{"formula": "indium gallium oxide (amorphous, 1 In per 2 Ga)", "case": "O atom (bonded to 3 Ga; 3.93 Å from the defect) at an O vacancy holding two H (charge +2; as one H on metal and a hydroxyl; the missing O was bonded to 4 Ga; nearest metals Ga at 1.8 Å, Ga at 2.0 Å, Ga at 2.2 Å, Ga at 2.2 Å and Ga at 3.3 Å)", "xc": "LAK on r2SCAN geometries", "remark": "such values missed their lab check; a learned potential made the glass", "nuclear quadrupole coupling constant C_Q of ¹⁷O [MHz]": 4.77}
{"formula": "a-InGaZnO4", "case": "O atom (bonded to 1 In, 2 Ga and 1 Zn; 3.75 Å from the defect) at an O vacancy (charge 0; the missing O was bonded to 1 In, 1 Ga and 1 Zn; nearest metals In at 1.4 Å, Ga at 1.6 Å, Zn at 2.3 Å, Zn at 2.8 Å and Zn at 3.0 Å)", "xc": "r2SCAN meta-GGA", "remark": "such values missed their lab check; a learned potential made the glass", "nuclear quadrupole coupling constant C_Q of ¹⁷O [MHz]": -3.32, "EFG tensor asymmetry": 0.55}
{"formula": "amorphous In-Ga-Zn-O (In:Ga:Zn = 4:1:1)", "case": "O atom (bonded to 2 In and 1 Ga; 3.51 Å from the defect) at an O vacancy holding two H (charge +2; as one H on metal and a hydroxyl; the missing O was bonded to 2 In, 1 Ga and 1 Zn; nearest metals In at 1.6 Å, Ga at 2.4 Å, In at 2.5 Å, Zn at 2.8 Å and In at 3.7 Å)", "xc": "r2SCAN meta-GGA", "remark": "such values missed their lab check; a learned potential made the glass", "nuclear quadrupole coupling constant C_Q of ¹⁷O [MHz]": 4.99, "EFG tensor asymmetry": 0.23}
{"formula": "amorphous Ga2O3", "case": "O atom (bonded to 3 Ga; 3.86 Å from the defect) at interstitial H (charge +1; as a hydroxyl; nearest metals Ga at 2.4 Å, Ga at 2.5 Å, Ga at 2.6 Å, Ga at 2.7 Å and Ga at 3.2 Å)", "xc": "HSE06 on r2SCAN geometries", "remark": "such values missed their lab check; a learned potential made the glass", "nuclear quadrupole coupling constant C_Q of ¹⁷O [MHz]": 4.63}
{"formula": "amorphous In-Zn oxide (In:Zn = 5:1)", "case": "O atom (bonded to 3 In and 1 Zn; 3.89 Å from the defect) at interstitial H (charge -1; as a hydroxyl; nearest metals In at 2.6 Å, In at 2.7 Å, In at 2.8 Å, In at 2.9 Å and In at 2.9 Å)", "xc": "r2SCAN meta-GGA", "remark": "such values missed their lab check; a learned potential made the glass; it may ionize in a larger cell; metals trap two of the electrons, and in HSE06 such forms are almost never as stable as charge +1; includes a lasting rearrangement of the glass", "nuclear quadrupole coupling constant C_Q of ¹⁷O [MHz]": -3.04, "EFG tensor asymmetry": 0.82}
{"formula": "indium zinc oxide (amorphous, 2 In per 1 Zn)", "case": "O atom (bonded to 3 In and 1 Zn; 3.07 Å from the defect) at an O vacancy (charge 0; the missing O was bonded to 3 In; nearest metals In at 1.4 Å, In at 2.1 Å, In at 2.4 Å, In at 3.3 Å and In at 3.3 Å)", "xc": "LAK on r2SCAN geometries", "remark": "such values missed their lab check; a learned potential made the glass", "nuclear quadrupole coupling constant C_Q of ¹⁷O [MHz]": -2.04}
{"formula": "amorphous In-Ga-Zn oxide (In:Ga:Zn = 1:3:2)", "case": "O atom (bonded to 2 Ga and 1 Zn at 1.79 to 2.24 Å), defect-free, quenched sample 3", "xc": "HSE06 on r2SCAN geometries", "remark": "such values missed their lab check; a learned potential made the glass; the sign means little, as η is near 1", "nuclear quadrupole coupling constant C_Q of ¹⁷O [MHz]": -5.79}
{"formula": "amorphous Ga-Zn oxide (Ga:Zn = 1:5)", "case": "O atom (bonded to 1 Ga and 2 Zn at 1.80 to 1.91 Å), defect-free, quenched sample 1", "xc": "r2SCAN with semicore states", "remark": "such values missed their lab check; a learned potential made the glass; the sign means little, as η is near 1", "nuclear quadrupole coupling constant C_Q of ¹⁷O [MHz]": -2.50}
{"formula": "indium zinc oxide (amorphous, 1 In per 2 Zn)", "case": "O atom (bonded to 2 In and 2 Zn; 3.19 Å from the defect) at an O vacancy (charge +2; the missing O was bonded to 2 In and 2 Zn; nearest metals In at 2.2 Å, Zn at 2.3 Å, Zn at 2.4 Å, In at 2.6 Å and Zn at 3.4 Å)", "xc": "HSE06 on r2SCAN geometries", "remark": "such values missed their lab check; a learned potential made the glass; includes a lasting rearrangement of the glass", "nuclear quadrupole coupling constant C_Q of ¹⁷O [MHz]": 2.05}
{"formula": "gallium zinc oxide (amorphous, 1 Ga per 1 Zn)", "case": "O atom (bonded to 4 Ga; to 2 Ga and 1 Zn without the defect; 2.55 Å from the defect) at interstitial H (charge -1; as H on metal; nearest metals Zn at 1.6 Å, Ga at 2.2 Å, Ga at 2.4 Å, Ga at 2.9 Å and Ga at 3.0 Å)", "xc": "LAK on r2SCAN geometries", "remark": "such values missed their lab check; a learned potential made the glass; usually not the lowest form at this charge; the sign means little, as η is near 1", "nuclear quadrupole coupling constant C_Q of ¹⁷O [MHz]": -2.11}
{"formula": "amorphous In-Ga-Zn-O (In:Ga:Zn = 3:1:2)", "case": "O atom (bonded to 3 In and 1 Zn; 2.97 Å from the defect) at an O vacancy (charge +2; the missing O was bonded to 2 In and 1 Ga; nearest metals Ga at 2.4 Å, In at 2.6 Å, Ga at 3.2 Å, In at 3.3 Å and Zn at 3.4 Å)", "xc": "HSE06 on r2SCAN geometries", "remark": "such values missed their lab check; a learned potential made the glass", "nuclear quadrupole coupling constant C_Q of ¹⁷O [MHz]": -3.06}
{"formula": "gallium zinc oxide (amorphous, 5 Ga per 1 Zn)", "case": "O atom (bonded to 1 Ga and 2 Zn; 2.69 Å from the defect) at an O vacancy holding one H (charge -1; as H on metal; the missing O was bonded to 3 Ga; nearest metals Ga at 1.5 Å, Ga at 1.7 Å, Ga at 2.1 Å, Ga at 3.2 Å and Ga at 3.4 Å)", "xc": "r2SCAN meta-GGA", "remark": "such values missed their lab check; a learned potential made the glass; metals trap two of the electrons, and in HSE06 such forms are almost never as stable as charge +1", "nuclear quadrupole coupling constant C_Q of ¹⁷O [MHz]": 4.73, "EFG tensor asymmetry": 0.67}
{"formula": "amorphous In-Ga-Zn-O (In:Ga:Zn = 5:1:3)", "case": "O atom (bonded to 1 Ga and 2 Zn; 3.17 Å from the defect) at an O vacancy (charge 0; the missing O was bonded to 1 Ga and 2 Zn; nearest metals Ga at 1.6 Å, Zn at 1.7 Å, Zn at 1.8 Å, In at 3.0 Å and Ga at 3.4 Å)", "xc": "LAK on r2SCAN geometries", "remark": "such values missed their lab check; a learned potential made the glass", "nuclear quadrupole coupling constant C_Q of ¹⁷O [MHz]": 4.86}
{"formula": "amorphous In-Ga-Zn-O (In:Ga:Zn = 5:1:6)", "case": "O atom (bonded to 2 In and 1 Zn; 2.70 Å from the defect) at interstitial H (charge +1; as a hydroxyl; nearest metals In at 2.6 Å, In at 2.6 Å, In at 2.7 Å, In at 2.8 Å and Zn at 3.5 Å)", "xc": "LAK on r2SCAN geometries", "remark": "such values missed their lab check; a learned potential made the glass; includes a lasting rearrangement of the glass", "nuclear quadrupole coupling constant C_Q of ¹⁷O [MHz]": 4.59}
{"formula": "amorphous In-Ga-Zn oxide (In:Ga:Zn = 1:1:4)", "case": "O atom (bonded to 1 In and 3 Zn at 1.94 to 2.18 Å), defect-free, quenched sample 3", "xc": "r2SCAN meta-GGA", "remark": "such values missed their lab check; a learned potential made the glass", "nuclear quadrupole coupling constant C_Q of ¹⁷O [MHz]": 2.27, "EFG tensor asymmetry": 0.85}
{"formula": "amorphous In-Ga-Zn-O (In:Ga:Zn = 1:1:2)", "case": "O atom (bonded to 1 Ga and 3 Zn; 2.90 Å from the defect) at an O vacancy (charge +2; the missing O was bonded to 1 In, 1 Ga and 2 Zn; nearest metals Zn at 1.7 Å, In at 2.3 Å, Ga at 2.5 Å, Zn at 3.1 Å and Zn at 3.3 Å)", "xc": "LAK on r2SCAN geometries", "remark": "such values missed their lab check; a learned potential made the glass; includes a lasting rearrangement of the glass", "nuclear quadrupole coupling constant C_Q of ¹⁷O [MHz]": 2.54}
{"formula": "amorphous In-Ga-Zn oxide (In:Ga:Zn = 1:2:1)", "case": "O atom (bonded to 2 In and 1 Ga; 3.82 Å from the defect) at an O vacancy holding one H (charge -1; as H on metal; the missing O was bonded to 1 In and 2 Ga; nearest metals Ga at 1.9 Å, In at 2.5 Å, Ga at 2.7 Å, In at 3.0 Å and In at 3.6 Å)", "xc": "r2SCAN meta-GGA", "remark": "such values missed their lab check; a learned potential made the glass; metals trap two of the electrons, and in HSE06 such forms are almost never as stable as charge +1; includes a lasting rearrangement of the glass", "nuclear quadrupole coupling constant C_Q of ¹⁷O [MHz]": 5.35, "EFG tensor asymmetry": 0.85}
{"formula": "amorphous In-Ga-Zn-O (In:Ga:Zn = 2:2:1)", "case": "O atom (bonded to 1 Ga and 2 Zn at 1.86 to 1.97 Å), sample 5, generated by quenching, no defect introduced", "xc": "LAK on r2SCAN geometries", "remark": "such values missed their lab check; a learned potential made the glass", "nuclear quadrupole coupling constant C_Q of ¹⁷O [MHz]": 2.67}
{"formula": "indium gallium oxide (amorphous, 3 In per 1 Ga)", "case": "O atom (bonded to 4 In; 2.78 Å from the defect) at an O vacancy (charge +2; the missing O was bonded to 2 In and 1 Ga; nearest metals In at 2.4 Å, In at 2.5 Å, Ga at 3.0 Å, In at 3.2 Å and Ga at 3.4 Å)", "xc": "HSE06 on r2SCAN geometries", "remark": "such values missed their lab check; a learned potential made the glass", "nuclear quadrupole coupling constant C_Q of ¹⁷O [MHz]": -3.15}
{"formula": "indium zinc oxide (amorphous, 1 In per 1 Zn)", "case": "O atom (bonded to 1 In and 3 Zn; 3.78 Å from the defect) at an O vacancy holding two H (charge +2; as one H on metal and a hydroxyl; the missing O was bonded to 4 In; nearest metals In at 1.9 Å, In at 2.2 Å, In at 2.3 Å, In at 2.3 Å and Zn at 3.5 Å)", "xc": "LAK on r2SCAN geometries", "remark": "such values missed their lab check; a learned potential made the glass", "nuclear quadrupole coupling constant C_Q of ¹⁷O [MHz]": 3.29}
{"formula": "amorphous In-Ga-Zn-O (In:Ga:Zn = 2:1:1)", "case": "O atom (bonded to 1 Ga and 3 Zn at 1.88 to 2.11 Å), sample 7, generated by quenching, no defect introduced", "xc": "LAK on r2SCAN geometries", "remark": "such values missed their lab check; a learned potential made the glass", "nuclear quadrupole coupling constant C_Q of ¹⁷O [MHz]": 2.67}
{"formula": "indium zinc oxide (amorphous, 1 In per 5 Zn)", "case": "O atom (bonded to 4 Zn; 3.20 Å from the defect) at interstitial H (charge +1; as a hydroxyl; nearest metals Zn at 2.4 Å, Zn at 2.5 Å, Zn at 2.6 Å, Zn at 2.6 Å and Zn at 2.7 Å)", "xc": "LAK on r2SCAN geometries", "remark": "such values missed their lab check; a learned potential made the glass; includes a lasting rearrangement of the glass; the sign means little, as η is near 1", "nuclear quadrupole coupling constant C_Q of ¹⁷O [MHz]": -1.86}
{"formula": "amorphous In-Ga-Zn-O (In:Ga:Zn = 4:2:3)", "case": "O atom (bonded to 3 In and 1 Zn; 3.91 Å from the defect) at interstitial H (charge -1; as a hydroxyl; nearest metals In at 2.6 Å, In at 2.7 Å, In at 2.8 Å, In at 2.8 Å and Zn at 3.1 Å)", "xc": "LAK on r2SCAN geometries", "remark": "such values missed their lab check; a learned potential made the glass; it may ionize in a larger cell; metals trap two of the electrons, and in HSE06 such forms are almost never as stable as charge +1; includes a lasting rearrangement of the glass; the sign means little, as η is near 1", "nuclear quadrupole coupling constant C_Q of ¹⁷O [MHz]": 2.24}
{"formula": "amorphous In-Ga oxide (In:Ga = 1:1)", "case": "O atom (bonded to 1 In and 2 Ga; 3.12 Å from the defect) at an O vacancy holding one H (charge -1; as H on metal; the missing O was bonded to 3 In and 1 Ga; nearest metals In at 2.0 Å, Ga at 2.1 Å, In at 2.2 Å, In at 2.4 Å and Ga at 3.2 Å)", "xc": "LAK on r2SCAN geometries", "remark": "such values missed their lab check; a learned potential made the glass; it may ionize in a larger cell; metals trap two of the electrons, and in HSE06 such forms are almost never as stable as charge +1", "nuclear quadrupole coupling constant C_Q of ¹⁷O [MHz]": 4.78}
{"formula": "a-In2O3", "case": "O atom (bonded to 3 In; 3.19 Å from the defect) at an O vacancy (charge 0; the missing O was bonded to 4 In; nearest metals In at 1.8 Å, In at 2.0 Å, In at 2.6 Å, In at 3.0 Å and In at 3.7 Å)", "xc": "HSE06 on r2SCAN geometries", "remark": "such values missed their lab check; a learned potential made the glass; it may ionize in a larger cell", "nuclear quadrupole coupling constant C_Q of ¹⁷O [MHz]": 4.85}
{"formula": "amorphous In-Ga-Zn-O (In:Ga:Zn = 1:3:6)", "case": "O atom (bonded to 1 In, 1 Ga and 2 Zn; 3.05 Å from the defect) at an O vacancy holding one H (charge -1; as H on metal; the missing O was bonded to 1 In and 2 Zn; nearest metals Zn at 1.8 Å, In at 2.1 Å, Zn at 2.8 Å, Zn at 2.8 Å and Zn at 3.0 Å)", "xc": "LAK on r2SCAN geometries", "remark": "such values missed their lab check; a learned potential made the glass; it may ionize in a larger cell; metals trap two of the electrons, and in HSE06 such forms are almost never as stable as charge +1", "nuclear quadrupole coupling constant C_Q of ¹⁷O [MHz]": -2.18}
{"formula": "amorphous Ga-Zn oxide (Ga:Zn = 1:2)", "case": "O atom (bonded to 1 Ga and 3 Zn; 3.15 Å from the defect) at an O vacancy holding one H (charge +1; as H on metal; the missing O was bonded to 2 Ga and 2 Zn; nearest metals Ga at 1.7 Å, Zn at 2.5 Å, Zn at 2.7 Å, Zn at 3.4 Å and Ga at 3.6 Å)", "xc": "HSE06 on r2SCAN geometries", "remark": "such values missed their lab check; a learned potential made the glass; includes a lasting rearrangement of the glass", "nuclear quadrupole coupling constant C_Q of ¹⁷O [MHz]": 2.53}
{"formula": "amorphous In-Ga-Zn oxide (In:Ga:Zn = 10:1:1)", "case": "O atom (bonded to 4 In at 2.14 to 2.23 Å), defect-free, quenched sample 1", "xc": "HSE06 on r2SCAN geometries", "remark": "such values missed their lab check; a learned potential made the glass", "nuclear quadrupole coupling constant C_Q of ¹⁷O [MHz]": 2.21}
{"formula": "amorphous In-Ga-Zn-O (In:Ga:Zn = 3:1:1)", "case": "O atom (bonded to 2 In, 1 Ga and 1 Zn; 2.77 Å from the defect) at interstitial H (charge -1; as a hydroxyl; nearest metals In at 2.7 Å, In at 2.8 Å, In at 2.9 Å, Ga at 2.9 Å and Zn at 3.1 Å)", "xc": "r2SCAN meta-GGA", "remark": "such values missed their lab check; a learned potential made the glass; it may ionize in a larger cell; metals trap two of the electrons, and in HSE06 such forms are almost never as stable as charge +1; includes a lasting rearrangement of the glass", "nuclear quadrupole coupling constant C_Q of ¹⁷O [MHz]": -2.67, "EFG tensor asymmetry": 0.57}